Simulation summary

compound; system; method; Seebeck coefficient at 600 K and a carrier concentration of 1e+18 cm⁻³ [μV K⁻¹]; Seebeck coefficient at 600 K and a carrier concentration of 1e+19 cm⁻³ [μV K⁻¹]; Seebeck coefficient at 600 K and a carrier concentration of 1e+20 cm⁻³ [μV K⁻¹]; Seebeck coefficient at 600 K and a carrier concentration of 1e+21 cm⁻³ [μV K⁻¹]
half-Heusler ZrNiGe; conduction electrons; HSE06 with spin–orbit coupling; -631; -438; -244; -85